(B3P4H16)(BF4) (space group Cm), gap: HSE06, wavelength: 589, thickness: 500
functional: r2SCAN+rVV10 with independent particles and HSE06's gap, at 589 nm
refractive index at 589 nm (for photon energies below the direct gap): 1.69
birefringence at 589 nm (if below the direct band gap): 0.131

Br3CaCl2Li (space group Pnma, orthorhombic), gap: HSE06, wavelength: 589, thickness: 500
functional: r2SCAN with independent particles and HSE06's gap, at 589 nm
refractive index at 589 nm (for photon energies below the direct gap): 2.38
birefringence at 589 nm (if below the direct band gap): 1.631

B3CsSe5 (space group P2_1/c, monoclinic), gap: HSE06, wavelength: 589, thickness: 500
functional: r2SCAN with independent particles and HSE06's gap, at 589 nm
refractive index at 589 nm (for photon energies below the direct gap): 2.40
birefringence at 589 nm (if below the direct band gap): 0.067

GaI3InTl (space group P2_1/m, monoclinic), gap: HSE06, wavelength: 589, thickness: 500
functional: r2SCAN with independent particles and HSE06's gap, at 589 nm
refractive index at 589 nm (for photon energies below the direct gap): 3.22
birefringence at 589 nm (if below the direct band gap): 0.258

Al3As3SZn (space group Pmn2_1, orthorhombic), gap: own, wavelength: 589, thickness: 500
functional: r2SCAN with independent particles and HSEsol's gap, at 589 nm
refractive index at 589 nm (for photon energies below the direct gap): 3.00
birefringence at 589 nm (if below the direct band gap): 0.035

NNbO3Zr (space group P2_1/c, monoclinic), gap: G0W0, wavelength: 589, thickness: 500
functional: r2SCAN with independent particles and G0W0's gap, at 589 nm
refractive index at 589 nm (for photon energies below the direct gap): 2.66
birefringence at 589 nm (if below the direct band gap): 0.199

Ca3HgTi4O12 (space group P21/m), gap: own, wavelength: 589, thickness: 500
functional: r2SCAN with independent particles and r2SCANh's gap, at 589 nm
refractive index at 589 nm (for photon energies below the direct gap): 2.44
birefringence at 589 nm (if below the direct band gap): 0.042

NaO6ScTi2 (space group R-3, rhombohedral), gap: HSE06, wavelength: 589, thickness: 500
functional: r2SCAN with independent particles and HSE06's gap, at 589 nm
refractive index at 589 nm (for photon energies below the direct gap): 1.98
birefringence at 589 nm (if below the direct band gap): 0.332

CaGe5P6Se18 (space group Pc, monoclinic), gap: HSE06, wavelength: 589, thickness: 500
functional: r2SCAN+rVV10 with independent particles and HSE06's gap, at 589 nm
refractive index at 589 nm (for photon energies below the direct gap): 3.29
birefringence at 589 nm (if below the direct band gap): 0.179

HfO6Sn2Ti (space group R3m, rhombohedral), gap: HSE06, wavelength: 589, thickness: 500
functional: r2SCAN with independent particles and HSE06's gap, at 589 nm
refractive index at 589 nm (for photon energies below the direct gap): 2.49
birefringence at 589 nm (if below the direct band gap): 0.159